tetragonal ordered Ga₀.₇₅Al₀.₂₅Sb (P4̄m2), substitutional zinc on the gallium site (site 1 of 2), 1 in 12 by r2SCAN+SOC -> substitution energy 0.39 eV
monoclinic GaBi₃S₃Te₂Se (Pm) by r2SCAN50 -> calculated band gap 3.11 eV
AlCrMnO₄ spinel (Imma) by DD-r2SCANH -> calculated widest gap near the Fermi level 4.276 eV, calculated gap between filled and empty levels 4.276 eV, largest spin moment on one atom 4.243 μB
tetragonal Al₅Cu₂Ni₂Ru (P4/mmm), (110) surface, 6.3 Å film by PBEsol -> work function 4.75 eV
rhombohedral In₂₆TlPd₁₈ (R3m) by PBEsol -> density of states within about 0.4 eV of the Fermi level 0.272 states/eV per atom
Ca2Pt3Cu (R-3m), Co substituting for Cu, 1 in 4 by r2SCAN+rVV10 -> density of states within about 0.4 eV of the Fermi level 0.482 states/eV per atom, spin polarisation near the Fermi level -4.74 %, net spin moment of the cell 2.172 μB, largest spin moment on one atom 1.970 μB
Sr2La2O5 (Cmce), (001) surface, 10.2 Å film by HSE06 -> ionization potential 4.69 eV
tetragonal CuLa₃ (P4/mmm), (110) surface, 12.8 Å film by r2SCAN -> calculated band gap 0.00 eV
rhombohedral Al₇Cd₂GeAs₈S₂ (R3m), middle pair by r2SCAN -> lattice constant a 8.093 Å, lattice constant c 49.72 Å, shortest distance between the two Ge atoms 5.684 Å
In3GaSe3S (Pmc21) by r2SCAN+D3(BJ) -> hole mass (harmonic mean over directions) 0.279 m_e
triclinic CaPbBa₂Se₃S (P1) by r2SCAN -> electron effective mass 0.48 m_e
gamma-MoC (P-6m2), Al substituting for Mo, 1 in 18 by r2SCAN+SOC -> density of states within about 0.4 eV of the Fermi level 0.305 states/eV per atom
Pb5Sn2Se2Te5 (Cm), Al substituting for Sn (next to 3 Se and 3 Te), 1 in 6 by HSE06 (remark: doubtful: it includes the strain energy of another functional's geometry) -> substitution energy 0.40 eV
V (Im-3m), Mo substituting for V, 1 in 32 by SevenNet-0 (machine-learned potential) -> substitution energy -0.42 eV
MnIr2Al4 (R-3m), (0001) surface, 13.4 Å film by r2SCAN -> magnetic moment 0.46 μB/atom
tetragonal RuMoV (P4/nmm) by r2SCAN -> density of states within about 0.2 eV of the Fermi level 0.665 states/eV per atom
monoclinic CuLa₃O₆ (P2/m), (110) surface, 12.6 Å film by EV93 -> electron affinity 3.76 eV
fergusonite NbLaO₄ (C2/c), substitutional palladium on the niobium site, 1 in 4 by optB86b-vdW -> net spin moment of the cell 1 μB, largest spin moment on one atom 0.307 μB
tetragonal PtNb₈ (I4/mmm), (110) surface, 13.7 Å film by HSEsol -> calculated band gap 0.00 eV
NiAs-type TiSe (P63/mmc), Cu substituting for Ti, 1 in 18 by HSE06 -> density of states within about 0.4 eV of the Fermi level 0.529 states/eV per atom
orthorhombic GaAu₅CaGe (Imm2) by PBEsol -> volume 19.2 Å³/atom
monoclinic Al₂PdPt₈ (C2/m) by TM -> density of states within about 0.4 eV of the Fermi level 0.713 states/eV per atom
monoclinic ordered In₀.₆₂₅Al₀.₃₇₅P₀.₃₇₅As₀.₆₂₅ (Pm), neutral arsenic antisite on the phosphorus site (next to 3 Al and 1 In), 32-atom cell by PBEsol -> calculated widest gap near the Fermi level 0.708 eV, calculated gap between filled and empty levels 0.708 eV
monoclinic SrSbS₂I (P2₁/m), (010) surface, 10.5 Å film by r2SCAN -> calculated smallest direct gap 2.293 eV